r2SCAN meta-GGA run on SiGe (F-43m) with Bi on 3.12% of the Ge sites (7.3×10²⁰ cm⁻³), ordered alloy, periodic array of neutral dopants, at the undoped r2SCAN lattice, site symmetry -43m (remark: not checked against measurements) finished: ⟨d_NN⟩ around Bi = 2.631 Å, magnitude of the Bi off-centring from the lattice site = 0.00 Å, average nearest-neighbor distance of the replaced atom in the undoped crystal = 2.402 Å
r2SCAN meta-GGA run on bulk SiGe (F-43m) in which 3.12% of the silicon sites are occupied by bismuth (impurity density 7.3×10²⁰ cm⁻³), ordered alloy phase, neutral dopant superlattice, r2SCAN cell parameters of the undoped host, -43m symmetry at the dopant (remark: not checked against measurements) finished: ⟨d_NN⟩ around Bi = 2.674 Å, magnitude of the Bi off-centring from the lattice site = 0.00 Å, average nearest-neighbor distance of the replaced atom in the undoped crystal = 2.402 Å